{"compound": "Fe5Al2Si (100) surface", "space_group": "I4/mmm, no. 139", "system": "Fe5Al2Si-terminated, with Fe5Al2Si beneath", "method": "r2SCAN meta-GGA", "mean of the two principal surface stresses (tension positive) [N/m]": 1.7}